Simulation summary

Q: What does DFT-r2SCAN give for RhIrO4 in Pmn21, orthorhombic?
A: The electronic density of states near the Fermi level (within about 0.4 eV) is 0.496 states/eV per atom.

Q: What does DFT-r2SCAN give for O substituting for N (site 1 of 4) in Hf4Ti3N7 in R-3m (14.3% O)?
A: The electronic density of states near the Fermi level (within about 0.4 eV) is 0.384 states/eV per atom.